Simulation summary

Within rev-vdW-DF2 with HSE06 band edges, interstitial Mo in zinc-blende GaP (F-43m) (with the pure elements as reservoirs) (remark: a lower state may be missing; not checked against measurements) is found to have a defect formation energy at mid-gap of 3.62 eV and a thermodynamically stable charge state at EF = E_VBM + Eg/2 of 0.00 e. The ligand transfer F* + SiCl4 → Cl* + SiFCl3, which hands Cl to a top Hf atom (originally bonded to 5 F and 3 O) on fluorinated m-HfO2(-111) with 18.3 F/nm² (1.31 nm² cell) was studied in HSE06-D3(BJ)//r2SCAN+rVV10 (remark: not checked against measurements; the starting site has a lower form; the surface is metastable, as it has a lower form), where its adsorption energy E_ads prior to reaction, with negative values for exothermic adsorption equals -0.58 eV, its reaction energy from the separated reactants to the adsorbed products, before desorption equals -0.26 eV and its ΔE (separated reactants → separated products, most stable surface structure found) equals -0.16 eV. Within HSE, Se-site Ni in free-standing 2H-MoSe2 single layer (remark: such values missed their lab check) is found to have a charge-state transition level (+1/0) referenced to the VBM of 0.35 eV, a charge-state transition level (+1/0) under the CBM of 1.62 eV, a defect level ε(+1/0) with respect to the vacuum level of -5.37 eV, a charge-state transition level (0/-1) referenced to the VBM of 1.61 eV, a charge-state transition level (0/-1) under the CBM of 0.36 eV and a defect level ε(0/-1) with respect to the vacuum level of -4.11 eV. CH3 adsorbed on Al-terminated θ-CuAl2(001) precovered with 2.2 acac per nm² (1.83 nm² cell, acac: acetylacetonate) was studied in rev-vdW-DF2 (remark: the surface itself rearranges; the layer rearranges into a higher form than its reference, and a lower one may exist; the layer has a lower arrangement that the search missed), where its adsorbate net charge from Bader charge analysis equals -0.71 e, its work function shift upon adsorption equals -0.17 eV and its largest harmonic frequency of the adsorbed species equals 3009 cm-1. The reaction N-H* + RuO4 → N-RuO3(OH)* on NH2/OH/NH-terminated amorphous Si2N2O (1.7, 3.4 and 3.4 groups/nm², respectively) (1.18 nm² cell) was studied in optB88-vdW//r2SCAN+rVV10 (remark: not checked against measurements; its edge-sharing tetrahedra may be unusually reactive; one patch of a glass that a learned potential made; the slab has a lower form), where its ΔE_rxn (separated reactants → adsorbed products) equals 0.27 eV. germanium (Fd-3m) (under a constant hydrostatic pressure of 8 GPa, in shear on (111) along [11-2], other stresses relaxed, stress and strain counted from the hydrostatic state) was studied in RPBE, where its Cauchy shear stress τ under 1.4% shear deformation equals 0.59 GPa, its Cauchy shear stress τ under 3.5% shear deformation equals 1.41 GPa, its Cauchy shear stress τ under 7% shear deformation equals 2.60 GPa, its Cauchy shear stress τ under 10.5% shear deformation equals 3.49 GPa, its Cauchy shear stress τ under 14% shear deformation equals 4.05 GPa and its Cauchy shear stress τ under 17.5% shear deformation equals 4.38 GPa. one Mg atom on suspended single-layer 1T-SnS2 with a closest-spaced pair of V_S, one per face was studied in r2SCAN+rVV10 (remark: not checked against measurements; may not be converged), where its energy barrier for passing through the monolayer from its lowest-energy site equals 2.86 eV. Within LAK on r2SCAN geometries, an O atom (bonded to 2 In and 1 Ga; to 2 In, 1 Ga and 1 Zn without the defect; 2.41 Å from the defect) at interstitial H (charge -1; as H on metal; nearest metals In at 1.8 Å, Zn at 1.9 Å, In at 2.3 Å, Ga at 2.5 Å and Zn at 3.4 Å) in amorphous multicomponent oxide with In, Ga and Zn cations in a mole ratio of 5:1:3 (remark: such values missed their lab check; a learned potential made the glass; usually not the lowest form at this charge) is found to have a ¹⁷O quadrupolar coupling constant C_Q of 4.16 MHz.